r2SCAN meta-GGA run on AsNb₅P₅Ta in P1, neutral P self-interstitial (Pᵢ), 48-atom host supercell, chemical potentials taken from the elemental phases (remark: doubtful) finished: ΔEf = 3.24 eV
HSE06 hybrid DFT run on NpB12 in Fm-3m finished: theoretical band-gap energy = 0.00 eV
DFT-LDA run on Ni₂RhSc₄ in R3̄m, neutral Ni self-interstitial (Niᵢ), 28-atom supercell finished: density of states within about 0.4 eV of the Fermi energy = 0.703 states/eV per atom
r2SCAN meta-GGA run on Cd4Zn3SeTe6 in R3m, neutral Te vacancy (site 4 of 6), 42-atom cell, from the pure elements finished: ΔEf = 2.65 eV
HSE06+D3(BJ) run on Ag2TeCl6 in R-3 (remark: doubtful) finished: harmonic mean of the directional hole effective masses = 1.635 m₀
DFT (PBEsol) run on ThCr2Si2-type Fe₂HoSi₂(100) slab in I4/mmm, film 3.9 angstroms in thickness (remark: doubtful) finished: density of states within about 0.2 eV of the Fermi energy = 1.680 states/eV per atom, spin polarization P close to the Fermi level = -62.73 %
DFT (PBEsol) run on ordered Sr₀.₂Ca₀.₈S(110) slab in C2/m, film 11.4 angstroms in thickness finished: specific surface energy = 1.11 J/m²
r2SCAN meta-GGA run on ordered Hg₀.₁₂₅Zn₀.₈₇₅Se in Pm, P dopant on a Se site (PSe) (site 3 of 8), 1-in-16 replacement finished: theoretical widest band gap in the vicinity of the Fermi level = 1.204 eV, theoretical energy of the lowest unoccupied state relative to the highest occupied state = 0.000 eV